First-principles data

According to PBEsol on r2SCAN geometries, the recoil ejection of SiF3 from the surface of H-covered Si(111) (one H on each first-layer Si) after incorporating 3.5 HF units per nm² of surface (COM kick to SiF3 along the outward normal, 1 Si-Si bond to slab, group's Si at depth 0.93 Å from topmost atom, A_cell = 1.15 nm², T = 0 K) (remark: the same calculation in r2SCAN missed its lab check on differences between elements' cohesive energies) has an energy to remove a neutral SiF3 fragment to infinity without any relaxation of 3.24 eV.